1. amorphous SiO2 with a surface OH density of 4.1 nm⁻², Si atom (in C2H6ClSi; bonded to 2 C and Cl, and to O of the surface) of the adsorbed product of the step O-H* + SiMe3Cl → O-SiMe2Cl* + CH4, θ = 0.69 nm⁻²: r2SCAN ΔSCF on r2SCAN+rVV10 geometries (remark: its lab check passed, but had no case like this; one small patch, and a learned potential made the glass; the surface is metastable, as it has a lower form; the product may have lower forms) Si 2p3/2 BE (vs. E_vac of the adsorbate-free surface, one-point calibration to experiment) 107.83 eV, Si 2p3/2 chemical shift referenced to the substrate's own Si 2p3/2 line -1.03 eV, initial-state Si 2p3/2 chemical shift referenced to the substrate signal -0.86 eV, Si 2p3/2 XPS shift due to final-state effects, measured from the substrate's own peak -0.17 eV
2. H-terminated Si(100)-(2×1) (one H per dimer atom), Si atom (in C5H13O2Si; bonded to 2 O and C, and to Si of the surface) of the adsorbed product of the step Si-H* + Si(nPr)(OMe)3 → Si-Si(nPr)(OMe)2* + MeOH, θ = 0.85 nm⁻²: HSE06 ΔSCF on r2SCAN+rVV10 geometries (remark: its lab check passed, but had no case like this; the product may have lower forms) Si 2p3/2 BE (vs. E_vac of the adsorbate-free surface, one-point calibration to experiment) 105.54 eV, Si 2p3/2 chemical shift referenced to the substrate's own Si 2p3/2 line 1.63 eV
3. β-Si3N4(0001) with 6.0 Cl and 6.0 NH per nm², surface Si atom (bonded to 3 N and Cl; 1.8 Å below the surface's top heavy atom; one of 9 alike): r2SCAN ΔSCF on r2SCAN+rVV10 geometries (remark: its lab check passed, but had no case like this) Si 2p3/2 core ionization energy (vacuum-level reference, calibrated using one measured peak) 107.34 eV, Si 2p3/2 chemical shift referenced to the substrate's own Si 2p3/2 line 0.43 eV, initial-state Si 2p3/2 chemical shift referenced to the substrate signal 0.33 eV, Si 2p3/2 XPS shift due to final-state effects, measured from the substrate's own peak 0.10 eV
4. bare NiSi (010) substrate (Pnma axes, b < a, c), surface Si atom (bonded to 4 Ni and Si, and to Cl of the adsorbate; 0.1 Å above the adsorbate-free surface's top heavy atom) beside reacted ClF3 (split into Cl (on Si) and 3 × F (on Si)), θ = 0.89 nm⁻²: RPBE ΔSCF on r2SCAN+rVV10 geometries (remark: its lab check passed, but had no case like this; the thin slab distorts; the surface is metastable, as it has a lower form; other products may be lower) EB(Si 2p3/2) (EF = 0, calibrated to one experimental line) 99.82 eV, Si 2p3/2 chemical shift referenced to the substrate's own Si 2p3/2 line 0.14 eV
5. bare C54-TiSi2(001), surface Si atom (bonded to 2 Si and 4 Ti, and to C of the adsorbate; 0.1 Å above the adsorbate-free surface's top heavy atom) beside intact adsorbed pyrrole, coverage 0.64 per nm²: RPBE ΔSCF on r2SCAN+rVV10 geometries (remark: its lab check passed, but had no case like this; the thin slab distorts; the surface is metastable, as it has a lower form) EB(Si 2p3/2) (EF = 0, calibrated to one experimental line) 99.35 eV, Si 2p3/2 chemical shift referenced to the substrate's own Si 2p3/2 line 0.27 eV
6. Si-terminated bare CoSi2(111) surface (outermost trilayer Si-Co-Si), surface Si atom (bonded to 3 Co and 3 Si, and to Cl of the adsorbate; 0.1 Å below the adsorbate-free surface's top heavy atom) beside adsorbed atomic Cl, θ = 0.91 nm⁻²: RPBE ΔSCF on r2SCAN+rVV10 geometries (remark: its lab check passed, but had no case like this) EB(Si 2p3/2) (EF = 0, calibrated to one experimental line) 99.57 eV, Si 2p3/2 chemical shift referenced to the substrate's own Si 2p3/2 line 0.08 eV